Calculated properties

Task: estimate the HSE06 ΔSCF on r2SCAN geometries result for the O atom (of those within 4 Å) whose 1s level changes most at interstitial H (charge -1) in non-crystalline In–Ga–Zn oxide with [In]:[Ga]:[Zn] = 10:1:1 (remark: not checked against measurements; a learned potential made the glass; without the cell's charged background, about 0.2 eV higher per unit of positive charge; some sites aren't minima in HSE06; some sites include a lasting rearrangement of the glass; most sites probably have a lower form).
Answer: O 1s core-level shift (CLS) averaged over 28 sites and referenced to the mean O binding energy in the defect-free film -0.14 eV, O 1s binding energy minus its mean over O atoms in the defect-free film, lowest of 28 sites -0.86 eV, maximum ΔE$_{B}$(O 1s) over 28 sites, referenced to the mean for O in the defect-free film 0.78 eV, O 1s core-level shift (CLS) averaged over the 10 sites with 3 In as bonded neighbours and referenced to the mean O binding energy in the defect-free film -0.53 eV, average O 1s BE shift for the 6 sites with 3 In and 1 Ga nearest neighbors (vs. the O mean in the defect-free film) 0.24 eV and O 1s core-level shift (CLS) averaged over the 4 sites with 4 In as bonded neighbours and referenced to the mean O binding energy in the defect-free film 0.19 eV

Task: estimate the DD-PBE0 on HSE06 geometries result for Hf-site Sn complexed with Hf-site Zr in baddeleyite-type HfO$_{2}$ (charge -1, spin 1/2, about C1 symmetry, nucleus: O with 1 Zr at 2.02 Å, 1 Hf at 2.10 Å and 1 Sn at 2.10 Å, 2.1 Å from the atom with the most spin) (remark: this charge is never the stable one).
Answer: isotropic ¹⁷O hyperfine constant A$_{iso}$ -77.7 MHz, uniaxial hyperfine constant b of the oxygen-17 nucleus (A∥ = a + 2b) -9.53 MHz, ¹⁷O quadrupolar coupling constant C$_{Q}$ -2.71 MHz and net unpaired spin inside the atomic Voronoi polyhedron 0.066 electrons

Q: What does TASK on r2SCAN geometries give for F-43m InSb containing 4.5×10²⁰ cm⁻³ of Ga_In defects (3.12% of In sites) (ordered neutral dopants, r2SCAN+rVV10 lattice parameters of the pristine host, spin-orbit coupling neglected) (remark: the same calculation in HSE06 missed its lab check)?
A: The calculated doping-induced band gap change between the host-like band edges is -0.042 eV.

Q: What does B3LYP-D4/C-PCM give for the intermediate in the aqueous oxidation of the Si-Ge bond of SiH(GeH3)(OH)-GeH3 (a cluster model of SiGe) by H2O2 with HCl (3 further explicit waters, etchant at 1 mol/L, its parts already together, multistep oxidation; at this point: adduct)?
A: The Si–Ge_LG distance (LG: leaving group) is 2.385 Å.

Task: estimate the transition-state theory on PBEsol with r2SCAN+rVV10's prefactor result for isolated Ni(ads) at step B (triangular microfacet) of Ag(111) (remark: the same calculation in r2SCAN+rVV10 missed its lab check on barriers).
Answer: periphery-diffusion hopping rate per path along the foot of the step at 25 °C 1.1e+06 s⁻¹, periphery-diffusion hopping rate per path along the foot of the step at 100 °C 2e+07 s⁻¹, periphery-diffusion hopping rate per path along the foot of the step at 250 °C 5.7e+08 s⁻¹ and periphery-diffusion hopping rate per path along the foot of the step at 400 °C 3.6e+09 s⁻¹

Task: estimate the ωB97X-D3(BJ) result for the transition state of the gas-phase ligand exchange Ir(CH2CHCHCH2)Cp + Al(CH3)3 → Ir(CH2CHCHCH2)(CH3) + Al(CH3)2Cp (singlet path, step 2 of 2).
Answer: Ir–C separation for the bond that undergoes scission in the reaction 2.30 Å, MBO of the Ir–C bond that breaks in the reaction 0.49, Al–C separation for the bond that undergoes scission in the reaction 2.28 Å, MBO of the Al–C bond that breaks in the reaction 0.53, r(Ir–C) for the bond made in the reaction 2.19 Å and Mayer bond order of the new Ir–C bond made by the reaction 0.55

Q: What does HSE06 on r2SCAN geometries give for an O atom (of a hydroxyl; neighbours Zn at 2.01 Å (which has 4 O), In at 2.21 Å (5 O), Zn at 2.23 Å (4 O); H at 0.971 Å; 0.97 Å from the defect) at interstitial H (charge +1; as a hydroxyl; nearest metals Zn at 2.4 Å, In at 2.5 Å, Zn at 2.6 Å, Ga at 2.8 Å and Zn at 3.5 Å) in non-crystalline In–Ga–Zn oxide with [In]:[Ga]:[Zn] = 1:3:2 (remark: such values missed their lab check; a learned potential made the glass)?
A: The ¹⁷O quadrupolar coupling constant C_Q is -5.64 MHz and the η (EFG) is 0.13.

Task: estimate the LAK on r2SCAN geometries result for an In atom (neighbours O at 1.99, 2.01, 2.08 and 2.13 Å; nearest metal Ga at 3.14 Å; 2.59 Å from the defect) at interstitial H (charge +1; as a hydroxyl; nearest metals Ga at 2.5 Å, In at 2.6 Å, In at 2.9 Å, In at 3.0 Å and In at 3.1 Å) in amorphous In-Ga oxide (In:Ga = 3:1) (remark: such values missed their lab check, which had only other elements; a learned potential made the glass).
Answer: ¹¹⁵In nuclear quadrupole coupling constant (C_Q) -240 MHz and η (EFG) 0.79

Task: estimate the DFT (r2SCAN) result for an O atom (bonded to 3 Ga; 3.65 Å from the defect) at an O vacancy (charge 0; the missing O was bonded to 1 In and 2 Ga; nearest metals Ga at 1.6 Å, Ga at 2.1 Å, In at 2.2 Å, Ga at 3.0 Å and Ga at 3.3 Å) in amorphous indium-gallium oxide (1:5 In:Ga) (remark: not checked against measurements; a learned potential made the glass; with the core hole its sign may differ).
Answer: O 1s binding energy shift in the initial-state approximation, relative to the O mean in the pristine film 0.24 eV and O 1s binding energy shift without final-state effects, relative to the same atom in the absence of the defect -0.06 eV

Q: What does ωB97M-V//r2SCAN+rVV10 give for the ligand transfer F* + Sn(acac)2 → acac* + SnF(acac), which hands acac to a top Sc atom (originally bonded to 5 F) on fivefold site on the (100) surface of ScF$_{3}$ (surface unit cell of 1.62 nm²) (remark: r2SCAN+rVV10 missed its lab check on barriers; a higher saddle may lie on the way; a lower path may exist; the saddle covers only a later part of the step; the saddle covers only part of the step)?
A: The E$_{TS}$ − E$_{products}$(ads) is 0.36 eV.

Task: estimate the DFT (PBEsol) result for the band of the symmetric C-H stretch of CH3 bonded to N (one mode per cell) at the reacting site after the step O-H* + Hf(NMe2)4 → O-Hf(NMe2)3* + HNMe2 on hydroxylated MgO(111) with 13.1 bridging OH groups per nm² (0.9 nm² supercell) (remark: such values missed their lab check in r2SCAN+rVV10; the product may have lower forms).
Answer: harmonic frequency 2836 cm⁻¹

Q: What does a mean-field microkinetic model on rev-vdW-DF2 (worse than guessing on published processes) give for thermal ALD of TiSi2 on Si-terminated C49-TiSi2(021) (axes a < c < b) from Ti(N(CH3)2)3Cp, then Si2H6 (doses: 10 Pa for 2 s then 100 Pa for 10 s, with 5 s purges) (remark: this model missed its lab check; the model has no sink for the precursor's carbon, so any that stays limits growth; no growth of TiSi2, with solid SiC favoured; that may be false, as this functional puts deposition too far uphill)?
A: The net Si growth per cycle at 200 °C is 0.00 atoms/nm², the net Ti growth per cycle at 200 °C is 0.00 atoms/nm², the net Si growth per cycle at 300 °C is 0.00 atoms/nm², the net Ti growth per cycle at 300 °C is 0.00 atoms/nm², the net Si growth per cycle at 400 °C is 0.00 atoms/nm² and the net Ti growth per cycle at 400 °C is 0.00 atoms/nm².

Q: What does DD-RSH-CAM give for Si-site W in Si$_{2}$CN$_{4}$ (space group Aea2, no. 41)?
A: The E$_{ZPL}$ (electron capture, initial charge +1) is 4.14 eV, the structural relaxation energy after a defect of charge +1 captures an electron is 0.84 eV, the average phonon energy for electron capture in charge state +1 is 129 meV, the Huang–Rhys factor S (lower bound, electron capture, q = +1) is 6.5, the classical activation energy for non-radiative electron capture by a centre of charge +1 is 3.23 eV and the vertical emission energy for radiative electron capture by the +1 state is 3.30 eV.

Q: What does optB88-vdW//rev-vdW-DF2 give for Al(CH$_{3}$CH(CH$_{2}$)CH$_{3}$)2F adsorbed on the aluminum-terminated (110) face of D0₂₃-type ZrAl$_{3}$ (remark: the same calculation in rev-vdW-DF2 missed its lab check on binding energies; some starts fell apart, so it may be short-lived)?
A: The free energy of adsorption with harmonic vibrational contributions at 200 °C and 10 Pa is -0.35 eV, the free energy of adsorption with harmonic vibrational contributions at 300 °C and 10 Pa is -0.05 eV and the free energy of adsorption with harmonic vibrational contributions at 400 °C and 10 Pa is 0.25 eV.

Task: estimate the r2SCAN ΔSCF on r2SCAN+rVV10 geometries result for a surface O atom (bonded to H and 3 Zn; 0.1 Å above the adsorbate-free surface's top heavy atom) beside intact adsorbed iPrOH on hydroxyl-covered wurtzite-type ZnO(0001) bearing 5.6 bridge-bonded OH groups per square nanometer (0.92 nm⁻² coverage) (remark: the slab has an unscreened polarization field; at best metastable, as a reacted form is lower; a bond of the surface opens).
Answer: screening component of the substrate-referenced oxygen 1s binding-energy shift 1.04 eV

Task: estimate the hybrid DFT (HSE06) result for an O vacancy with added H and F near the interface of amorphous SiO2 on amorphous InGaZnO4 (2.2 Å into the amorphous InGaZnO4 from interface 1) (remark: one site in one model; a lower structure may be missing; not checked against measurements).
Answer: binding energy (positive if bound) relative to free H and F atoms, charge +2 before and after 8.07 eV, binding energy (positive if bound) relative to free H and F atoms, Fermi level at the VBM of amorphous InGaZnO$_{4}$ 8.07 eV and binding energy vs. free H + free F atoms (bound if > 0), Fermi energy at the centre of the a-InGaZnO$_{4}$ gap 8.07 eV